Simulation summary

Ge(100)-(2×1), with one Br on each dimer atom, etch step F(g) → F (on its neighbour Ge), with none of the surface's bonds parted (the first reaction of F• near the Ge-Ge back bond of (*Ge)2GeBr2; once the site has reacted with 1 Br2), 1.28 nm² cell by r2SCAN+rVV10 (remark: includes the strain of a crowded layer; its electronic state is in doubt; one ligand starts as a bridge to another atom) -> new germanium–fluorine bond length in the product 1.86 Å
amorphous HfO2 with 6.7 OH per nm², reaction O-TiCl3* + H2O → O-TiCl2(OH)* + HCl (co-reactant's ligand exchange; following O-H* + TiCl4 → O-TiCl3* + HCl; the grafted Ti is bonded to one O and one OH of the surface), 1.19 nm² cell by rev-vdW-DF2//r2SCAN+rVV10 (remark: r2SCAN+rVV10 missed its lab check on barriers; one patch of a glass that a learned potential made) -> energy barrier relative to the adsorbed reactants 0.43 eV, energy of the transition state with respect to the infinitely separated reactants -0.15 eV, reverse barrier height measured from the adsorbed product state 0.36 eV, effective barrier with desorption included (largest climb from any state to a later one along the reaction path) 0.55 eV
pristine (010) facet of β-phase Ga2O3, surface O atom (bonded to Ga, and to Si of the adsorbate; 0.7 Å above the adsorbate-free surface's top heavy atom) beside reacted SiF4 (split into F3Si (on Ga and O) and F (on Ga)), θ = 0.73 nm⁻² by HSE06 ΔSCF on r2SCAN+rVV10 geometries (remark: its lab check passed, but had no case like this; the surface is metastable, as it has a lower form; other products may be lower) -> O 1s core-level binding energy (CLBE, from the surface's pre-adsorption vacuum level, aligned to one measured peak) 538.07 eV, O 1s BE shift from the substrate signal 1.78 eV
monoclinic ZrO2 [P21/c], La on Zr's site, net spin 2 μB at charge +1 and 1 μB at charge 0 by HISS (remark: the same atoms are lower as another defect; from an extrapolated curve; such values missed their lab check) -> relaxation energy in charge state +1, from the equilibrium geometry of charge state 0 1.29 eV, Huang–Rhys factor in charge state +1, starting from the geometry of charge state 0 30
bare wurtzite ZnO(10-10), ordered monolayer of the carboxylic acid C5H10O2 (R-COOH → RCOO* + H*, R = butyl, H* on a surface anion), 2.98 molecules per nm², 1 per cell by rev-vdW-DF2 (remark: not checked against measurements) -> average reaction energy per adsorbate (uncoated surface and gas as reference, negative = favourable) -2.60 eV, energy change per unit area on reaction of the gas with the uncoated surface (negative if energy is released) -7.7 eV/nm²
Co(CH2CHCH2)(CO)3* scission to Co(CH2CHCH)(CO)3* + H* on Si-terminated CoSi2 (111) precovered by 8.1 H nm⁻², surface cell area 1.49 nm² by harmonic transition-state theory on r2SCAN+rVV10//rev-vdW-DF2 (remark: the same calculation in rev-vdW-DF2 missed its lab check on clean surfaces' barriers; the layer has a lower arrangement that the search missed; the barrier may be far too high, as the path may not begin at the reactant's lowest pose; any barrier to entering the layer is left out; may be too fast, as any rise to the separated fragments isn't counted) -> common logarithm of the reaction probability per surface collision from the gas phase at 300 °C, layer blocking not included -1.2
a bilayer of MoSSe (Se-Mo-S from the bottom) on MoSSe (S-Mo-Se from the bottom) in AbA BcB stacking, under a vertical pressure of 4 GPa, sites lettered from the bottom, anions in capitals by r2SCAN+rVV10 (remark: not checked against measurements) -> VBM at Γ relative to the vacuum level above -5.890 eV, wavefunction weight on layer 1 from the bottom at the valence band edge E_v 44 %, wavefunction weight on layer 2 from the bottom at the valence band edge E_v 56 %, CB edge position (K point) vs. top vacuum level -4.684 eV, fraction of the CBM probability density in layer 1 from the bottom 100 %, fraction of the CBM probability density in layer 2 from the bottom 0.00 %
α-quartz SiO2(10-10) with 7.6 vicinal silanols per nm², ordered monolayer of the aminosilane C12H29NSi (O-H* + R-SiMe2(NMe2) → O-SiMe2R* + HNMe2, R = octyl), 2.55 molecules per nm², 2 per cell by r2SCAN+rVV10 on rev-vdW-DF2 geometries (remark: not checked against measurements) -> average reaction energy per adsorbate (uncoated surface and gas as reference, negative = favourable) -1.20 eV
W [Im-3m, #229], Mn substituting for W at the (112) coherent twin boundary by r2SCAN (remark: not checked against measurements) -> segregation energy at the site closest to the fault plane (negative = bound) -0.032 eV, ΔE_seg (most favorable site near the fault, negative = segregation favored) -0.254 eV
hydroxylated α-Al2O3(1-102), with 4.1 terminal OH and 4.1 bridging OH per nm², ordered monolayer of the aminosilane C14H16F17NSi (O-H* + R-SiMe2(NMe2) → O-SiMe2R* + HNMe2, R = 1H,1H,2H,2H-perfluorodecyl), 2.05 molecules per nm², 1 per cell by rev-vdW-DF2 (remark: this kind of calculation missed its lab check; such tilts were far too large) -> polar angle of the tail axis measured from the substrate normal 55 deg
Rh [Fm-3m, #225], substitutional-interstitial Al-N pair (Al on the Rh site), separated by 2.08 Å, 4 host atoms adjacent to both, 5 Rh around N, 108-site supercell by r2SCAN (remark: not checked against measurements) -> pair binding energy (positive when binding is favorable) -0.122 eV
zinc-blende GaSb, vanadium substituting for Ga, μ_tot(q = 0) = 2 μB, μ_tot(q = -1) = 3 μB by DD-r2SCAN + one-dimensional multiphonon theory with HSE06 coupling (remark: such values missed their lab check badly, and real capture can be far faster) -> direct multiphonon electron capture cross-section at 300 K, charge state 0 8.4e-16 cm²
Pd(111) with 1.0 Cl/nm² on the terrace, etch step *PdCl + *Cl → PdCl2(g) (the Pd is an adatom, and takes Cl from the terrace), 1.05 nm² surface cell by r2SCAN+rVV10 (remark: r2SCAN+rVV10's magnetism here may be an artefact; the open-shell product is less sure) -> ΔE_ZPE for the reaction to the separated products -0.03 eV
aqueous Ga(OH)2(H2O)-AsH2 + HF reaction (Ga–As cleavage, GaAs cluster model), explicit solvation +1 H₂O, etchant 1 mol·L⁻¹, initial binding of the incoming group at the metal by ωB97M-V/SMD//B3LYP-D4 (remark: this method missed its lab check; the metal has fewer neighbors than in many solids, so may react far more easily than its film; the metal may hold too few waters; ωB97M-V's barriers on metals are below measured ones) -> gas-phase electronic energy component of the Gibbs free energy of activation at 25 °C 132.3 kJ/mol, continuum solvation component of the Gibbs free energy barrier at 25 °C -44.7 kJ/mol, zero-point component ΔE_ZPE of the Gibbs activation energy at 25 °C -14.0 kJ/mol, thermal enthalpy component of the free energy barrier at 25 °C -1.8 kJ/mol, −TΔS‡ at 25 °C 3.9 kJ/mol
trisilylamine adsorbed on Si(100)-(2×1), with one F on each dimer atom, coverage 0.85 × 10¹⁴ cm⁻², molecular state by HSE06-D3//r2SCAN+rVV10 (remark: not checked against measurements; at best metastable, as a reacted form is lower in r2SCAN+rVV10) -> E_ads (negative for stable adsorption) -0.56 eV
α-quartz GeO2 [P3_121, #152], Mg substituting for Ge (Mg_{Ge}), charge +1, spin 3/2, about C2 symmetry, nucleus: Ge with 4 O at 1.72 to 1.82 Å, 1.82 Å from the atom with the most spin, mean of 2 alike by HSE06 (remark: a lower, rearranged state exists; the ground state is unsure) -> e²qQ/h of ⁷³Ge -48.0 MHz, EFG asymmetry parameter η 0.30, N↑ − N↓ in the atom's Voronoi cell -0.012 electrons, atomic s spin population ρ_s (PAW sphere) -0.005 electrons, p-orbital spin population in the atom's PAW sphere -0.014 electrons, d-orbital spin population in the atom's PAW sphere 0.001 electrons
amorphous multicomponent oxide with In, Ga and Zn cations in a mole ratio of 1:4:1, O atom (bonded to 1 In, 1 Ga and 1 Zn; to 1 In, 2 Ga and 1 Zn without the defect; 3.88 Å from the defect) at interstitial H (charge -1; as H on metal; nearest metals In at 1.9 Å, In at 2.1 Å, Ga at 2.8 Å, In at 3.0 Å and Ga at 3.0 Å) by r2SCAN (remark: not checked against measurements; a learned potential made the glass; usually not the lowest form at this charge; without the cell's charged background, about 0.2 eV higher per unit of positive charge; with the core hole its sign may differ) -> initial-state chemical shift of the O 1s binding energy from its mean in the defect-free film -0.36 eV, initial-state O 1s core-level binding energy shift relative to the same atom in the defect-free structure -0.33 eV
ordered Mg0.75Cd0.25Te [P-43m, #215], P substituting for Mg (P_{Mg}), ordered alloy by DD-RSH-CAM (remark: a charge may not be stable) -> highest stable charge q 3 e, q_min (lowest stable charge state) -3 e
Ag(111)-supported Sb6 cluster, most stable horizontal arrangement by r2SCAN+rVV10 -> shortest Sb-Sb distance in the cluster 2.84 Å, shortest distance to a surface Ag atom 2.81 Å, Σq_Bader over the cluster atoms 0.24 e, cluster-projected net spin moment, Hirshfeld scheme 0.0 Bohr magnetons, E_adh, frozen free-cluster reference (positive = bound) 8.64 eV
InGaZnO4 (amorphous, surface OH: 6.9 nm⁻²), band of the bend of OH bonded to In and Zr (the highest in wavenumber of 3 such; one mode per cell) at the reacting site after the step O-ZrCl3* + H2O → O-ZrCl2(OH)* + HCl (earlier: ZrCl4 binds at O-H and loses Cl as HCl), cell area 1.2 nm² by PBEsol (remark: not checked against measurements; one small patch, and a learned potential made the glass; other bonds also changed, which the equation doesn't show; the product may have lower forms; rough, from few k-points) -> in-plane infrared intensity I_x + I_y per cell 71 km/mol
amorphous multicomponent oxide with In, Ga and Zn cations in a mole ratio of 5:1:3, O atom (neighbours Zn at 1.97 Å (which has 5 O), In at 2.12 Å (5 O), In at 2.14 Å (5 O), Zn at 2.27 Å (5 O)), defect-free quenched configuration #6, spectral broadening 1 eV, measured ZnO peak used as the energy calibration standard by r2SCAN with a full core hole (remark: such values missed their lab check; a learned potential made the glass) -> X-ray absorption onset E_onset at the O K edge (0.25 Mb criterion) 531.31 eV, center of mass of the O K-edge XAS spectrum between 528 and 548 eV 538.42 eV, oxygen K-edge absorption peak energy (1st of 3 peaks) 533.0 eV, O K-edge XAS peak position (peak 2 of 3) 536.0 eV, energy of the 3rd of 3 peaks in the O K-edge XAS spectrum 539.4 eV
pristine (010) facet of Pnma NiSi (smallest lattice constant b), C atom (in C2H6Pt; bonded to 3 H and Pt, and to Ni of the surface) of reacted Pt(MeCp)Me3 (split into C2H6Pt (on Ni and Si), C6H7 (on Ni and Si) and CH3 (on Si)), θ = 0.89 nm⁻² by PBEsol ΔSCF on r2SCAN+rVV10 geometries (remark: its lab check passed, but had no case like this; the thin slab distorts; the surface is metastable, as it has a lower form; other products may be lower) -> C 1s core-level binding energy (CLBE, Fermi-level reference, aligned to one measured peak) 283.52 eV
Co [P6_3/mmc, #194], cleavage fracture on a (0001) plane decorated with Pt_Co substitutional defects, Pt areal density 4.78 nm⁻², i.e. 1 per 4 in-plane primitive cells, uncharged cell, interlayer spacing 1.98 Å at the cut by r2SCAN on rescaled PBEsol geometries (remark: the same calculation in PBEsol missed its lab check) -> relaxed ΔW_sep per Pt atom (bulk-to-surface E_seg, negative if embrittling) -0.59 eV, relative shift of the relaxed separation work from the pure-crystal value -10.2 %
bare rutile TiO2(110), ordered monolayer of the carboxylic acid C5H10O2 (R-COOH → RCOO* + H*, R = butyl, H* on a surface anion), 5.23 molecules per nm², 2 per cell by BEEF-vdW on rev-vdW-DF2 geometries (remark: not checked against measurements; sensitive to the slab's thickness; not every molecule is bonded to the surface; protons moved, so the layer isn't quite the equation's product) -> average reaction energy per adsorbate (uncoated surface and gas as reference, negative = favourable) -1.18 eV
hydrogen interstitial defect in amorphous In-Si-Zn oxide of metal composition In:Si:Zn = 3:1:2, total charge -1, r(H–Zn) = 1.66 Å, r(H–In) = 1.85 Å, r(H···O) = 2.38 Å to the nearest O by r2SCAN (remark: a learned potential made the glass; this method's wavenumbers just missed their lab check) -> largest harmonic wavenumber of the hydrogen vibrations 1841 1/cm, Bader net charge on hydrogen -0.45 e
an intermediate of the gas-phase ligand exchange RuF5 + Al(CH3)2Cl → RuClF4 + Al(CH3)2F, quartet, with both the old and the new bonds by r2SCAN-D4//ωB97X-D3(BJ) (remark: not checked against measurements) -> ΔH_298 with respect to the isolated reactants -190.4 kJ/mol
gas-phase dissociation Mo(CO)4(py) → Mo(CO)3(py) + CO, py: pyridine by ωB97M-V//ωB97X-D3(BJ) (remark: not checked against measurements) -> bond strength (BDE, 0 K) 1.44 eV
transition state of the gas-phase ligand exchange Sc(Me-amd)Cp2 + Si2H6 → ScHCp2 + CH3NC(CH3)N(CH3)SiH2SiH3, singlet path, step 2 of 2; Me-amd: N,N'-dimethylacetamidinate by ωB97X-D3(BJ) -> Sc–N distance (bond broken in the reaction) 2.19 Å, MBO of the Sc–N bond that breaks in the reaction 0.54, Si–H distance (bond broken in the reaction) 1.57 Å, MBO of the Si–H bond that breaks in the reaction 0.55, separation of the scandium and hydrogen atoms between which the reaction forms a bond 1.94 Å, Mayer bond order (MBO) of the Sc–H bond created during the reaction 0.36
gaseous TaS, name: tantalum monosulfide by binary-encounter-Bethe (BEB) theory on G0W0 levels//ωB97X-D3(BJ) (remark: not checked against measurements; a ground state's spin is unsure) -> total ionization cross section at an incident electron energy of 50 eV 10.9 Å², total ionization cross section at an incident electron energy of 70 eV 10.7 Å², total ionization cross section at an incident electron energy of 100 eV 9.78 Å², total ionization cross section at an incident electron energy of 200 eV 7.19 Å², total ionization cross section at an incident electron energy of 500 eV 4.01 Å², total ionization cross section at an incident electron energy of 1000 eV 2.38 Å²
3C-SiC [F-43m, #216], Co substituting for Si (Co_{Si}), μ_tot(q = +1) = 0 μB, μ_tot(q = 0) = 1 μB by r2SCAN (remark: such energies were too low in their lab check) -> vertical emission energy for recombination of a conduction band electron with the defect in charge state +1 0.50 eV, vertical photoionization energy for electron emission from charge state 0 1.10 eV, vertical photoluminescence energy for hole capture at charge 0 0.63 eV, vertical optical transition energy for hole ionization at q = +1 1.22 eV
ordered Ga0.125Al0.875N [Cm, #8], Ir substituting for Ga (Ir_{Ga}), ordered alloy by HSE06 (remark: spin-orbit coupling matters here, and is left out; less sure for a partly filled d or f shell; a charge may not be stable; the host's gap may be too narrow) -> (3-/2-) triple acceptor level above the valence band 5.00 eV, (3-/2-) triple acceptor level below the conduction band 0.23 eV
clean TiN(100) after replacing N with 2 O at 11.2 nm⁻², recoil ejection of Ti from the surface, Ti sitting 0.44 Å below the top atom, 5-fold coordinated to substrate O, kicked straight out along the normal, lateral cell area 0.71 nm², 0 K by r2SCAN molecular dynamics (remark: not checked against measurements; the free atom's calculated spin isn't the real one's) -> estimated asymptotic outward kinetic energy of Ti for an initial recoil energy of 11.6 eV 0.14 eV, estimated asymptotic outward kinetic energy of Ti for an initial recoil energy of 12.24 eV 0.76 eV, estimated asymptotic outward kinetic energy of Ti for an initial recoil energy of 18.52 eV 6.58 eV